Ba4Pt2HfTiO12 (space group #164), substitutional K on the Ba site / r2SCAN+rVV10, against HSE06's band edges / defect's deepest level, from the nearer band edge: 0.43 eV / dopant acceptor level above the valence-band top: 0.43 eV
scandium tin bromide (Sc2Sn3Br12) (space group #230), substitutional In on the Sn site / r2SCAN+rVV10, against HSE06's band edges / defect's deepest level, from the nearer band edge: 1.58 eV / defect's donor level, below the conduction-band bottom: 1.94 eV / defect's acceptor level, above the valence-band top: 1.58 eV